DFT results

At the PBEsol level, FeAs$_2$ in #58 (-3% uniaxial strain along [100]) shows a maximum distance from As to its first-shell neighbors of 2.472 Å and a mean transverse normal strain of 0.862 %.